First-principles data

1. TiCoGe [P-62m], (10-11) surface: DFT-r2SCAN surface energy σ 2.08 J/m^2
2. Cu3VSe4 [Pmn21], (010) surface: DFT-r2SCAN surface energy σ 0.32 J/m^2
3. BaBiO2Cl [Cmcm], (010) surface: DFT-r2SCAN surface energy σ 0.32 J/m^2
4. (1 0 -1)-oriented Al2Te3 surface [No. 9]: r2SCAN+rVV10 surface energy σ 0.49 J/m^2
5. (0001)-oriented LiScCo2Sn2 surface [No. 164]: DFT-r2SCAN surface energy σ 0.46 J/m^2
6. (1 1 0)-oriented Ag3NbS4 surface [No. 215]: DFT-r2SCAN surface energy σ 0.44 J/m^2
7. Zr6NiSb2 [P-62m], (21-30) surface, no spin: DFT-r2SCAN surface energy σ 1.70 J/m^2
8. (2-1-12)-oriented Hf6Ti3C2N6 surface [No. 162]: DFT-r2SCAN surface energy σ 1.67 J/m^2
9. (1 0 5)-oriented SrBiO2Cl surface [No. 107]: r2SCAN+rVV10 (remark: may be polar) surface energy σ 0.63 J/m^2
10. (1 1 1)-oriented NiZnSi surface [No. 216], NM calculation: DFT-r2SCAN surface energy σ 1.36 J/m^2
11. L12 Cu3Al [Pm-3m], (111) surface: DFT-r2SCAN surface energy σ 1.47 J/m^2
12. (1 1 4)-oriented Ac3Cu4Si4 surface [No. 71]: DFT-r2SCAN surface energy σ 1.03 J/m^2
13. (1 0 0)-oriented Se5S surface [No. 1]: r2SCAN+rVV10 surface energy σ 0.17 J/m^2
14. (10-11)-oriented ZrRuB surface [No. 189]: DFT-r2SCAN surface energy σ 2.86 J/m^2
15. Fe3Co2B3 [I-42m], (112) surface: DFT-r2SCAN surface energy σ 2.46 J/m^2
16. (0 1 1)-oriented K2BeS2 surface [No. 72]: DFT-r2SCAN surface energy σ 0.31 J/m^2
17. (0 1 0)-oriented CsIr2B2 surface [No. 53]: r2SCAN+rVV10 surface energy σ 0.11 J/m^2
18. SmAu2Si2 [I4/mmm], (102) surface: DFT-r2SCAN surface energy σ 1.08 J/m^2
19. (1 1 1)-oriented Cs3SbO surface [No. 115]: DFT-r2SCAN surface energy σ 0.14 J/m^2
20. La3BiO6 [Ia-3], (111) surface: DFT-r2SCAN surface energy σ 0.55 J/m^2
21. YAgHfSe4 [P4122], (110) surface: DFT-r2SCAN surface energy σ 0.47 J/m^2
22. (0001)-oriented TiSi2N4 surface [No. 164]: DFT-r2SCAN surface energy σ 0.06 J/m^2
23. Ta3C2N [P63/mmc], (10-11) surface: DFT-r2SCAN surface energy σ 2.69 J/m^2
24. (0 0 1)-oriented MgZnHfO4 surface [No. 91]: DFT-r2SCAN surface energy σ 1.36 J/m^2
25. (0 1 0)-oriented YIn30MoSe40S8 surface [No. 1]: r2SCAN+rVV10 surface energy σ 0.51 J/m^2
26. (11-20)-oriented Cs4Rb8Cu12SbO4(AsO4)7 surface [No. 160]: DFT-r2SCAN surface energy σ 0.82 J/m^2
27. (11-23)-oriented W3Mo3Al2 surface [No. 155]: DFT-r2SCAN surface energy σ 3.13 J/m^2
28. (2 0 1)-oriented Al2TeO6 surface [No. 136]: DFT-r2SCAN surface energy σ 1.69 J/m^2
29. (0 0 1)-oriented B9C2N9 surface [No. 6]: DFT-r2SCAN surface energy σ 0.06 J/m^2
30. (2 0 1)-oriented LiLaPd6B surface [No. 129]: DFT-r2SCAN surface energy σ 1.42 J/m^2
31. (3 1 0)-oriented Co3AlSi5 surface [No. 15], NM calculation: DFT-r2SCAN surface energy σ 1.65 J/m^2
32. La5Se4S4 [I-4], (101) surface: r2SCAN+rVV10 surface energy σ 0.62 J/m^2